DFT results

zircon-type HfSiO4, Si_Hf-F_O, net charge -1 e
functional: DFT-r2SCAN
remark: such values missed their lab check, which had only other elements
Hf 4f binding energy shift relative to defect-free bulk in the initial-state approximation (single atom 3.0 Å from the defect centre): -0.23 eV
Hf 4f binding energy shift relative to defect-free bulk in the initial-state approximation (single atom 3.7 Å from the defect centre): -0.80 eV

Al [Fm-3m], solute Ir atoms
functional: DFT-r2SCAN
remark: this method missed its lab check on differences between solutes
Q_vac (equilibrium, from the most stable site): 2.45 eV

α-cristobalite SiO2(101) with 4.9 single silanols per nm², band of the umbrella of CH3 bonded to Si (3 modes per cell) at the reacting site before the step O-SiMe3* + SiH(NMe2)3 → O-SiH(NMe2)2* + SiMe3(NMe2) (earlier: SiMe3(NMe2) binds at O-H and loses NMe2 as HNMe2), 1.6 nm² cell
functional: r2SCAN+rVV10
remark: such values missed their lab check in r2SCAN+rVV10
harmonic band position averaged over modes with intensities as weights: 1272 cm-1
ν̃_harm with H replaced by ²H: 1013 cm-1

a-In–Ga–Zn–O with cation ratio In:Ga:Zn = 3:2:1, O atom (neighbours Ga at 1.84 Å (which has 4 O), In at 2.11 Å (6 O), In at 2.14 Å (5 O); 2.73 Å from the defect) at an O vacancy (charge 0; the missing O was bonded to 1 In and 2 Ga; nearest metals In at 1.7 Å, Ga at 1.8 Å, Ga at 2.6 Å, Ga at 3.1 Å and In at 3.8 Å), broadening width 1 eV, energies corrected to reproduce the experimental peak in ZnO
functional: r2SCAN with half a core hole
remark: such values missed their lab check; a learned potential made the glass
O K-edge XANES onset energy at σ = 0.25 Mb: 531.70 eV
O K-edge absorption centroid position in the 528–548 eV window: 538.67 eV
E_peak (O K-edge XAS, peak 1 of 4): 533.7 eV
energy of the 2nd of 4 maxima in the oxygen K-edge X-ray absorption spectrum: 535.7 eV
O K-edge XANES peak position (peak 3 of 4): 540.9 eV
oxygen K-edge absorption peak energy (4th of 4 peaks): 543.0 eV

OH–Si(111) with one OH on every atop site, band of the Hf-Cl stretch of Cl bonded to Hf (mixed with the motion of the slab's own bonds; 2 modes per cell) at the reacting site after the step O-H* + HfCl4 → O-HfCl3* + HCl, 1.2 nm² per periodic cell
functional: r2SCAN+rVV10
remark: an idealized termination; the product may have lower forms; less sure, as it couples to atoms that were held
harmonic band position averaged over modes with intensities as weights: 358 cm-1
ν̃_harm with H replaced by ²H: 353 cm-1

rutile SnO2 [P42/mnm], Os on Sn's site, charge +3, spin 1/2, about D2h symmetry, nucleus: O with 1 Os at 1.89 Å and 2 Sn at 2.18 to 2.23 Å, 1.89 Å from the atom with the most spin, mean of 4 alike
functional: DFT-HSE06
isotropic ¹⁷O hyperfine constant A_iso: -4.07 MHz
axial component of the ¹⁷O hyperfine tensor, (A∥ − A_iso)/2: -9.73 MHz
¹⁷O quadrupole coupling constant: -2.96 MHz
asymmetry parameter η: 0.79
local spin population from Voronoi analysis: 0.055 electrons
s-orbital spin population in the atom's PAW sphere: 0.001 electrons

diffusion of the interstitial B along the (103)[010] symmetric tilt grain boundary in C11b MoSi2
functional: RPBE
remark: not checked against measurements
migration barrier E_m, [010] direction: 2.53 eV
migration barrier E_m, [-301] direction: 2.60 eV
migration barrier along the easiest direction, referenced to bulk: 0.73 eV
migration barrier in the easiest direction minus the bulk's, plus the segregation energy: 0.08 eV

the reaction H2* → 2 H* on Rh(111) precovered with 7.9 NH per nm², 1.01 nm² cell
functional: r2SCAN+rVV10//rev-vdW-DF2
remark: not checked against measurements; the slab's lower magnetic state isn't used
surface reaction energy ΔE, each adsorbate in its own cell: -0.31 eV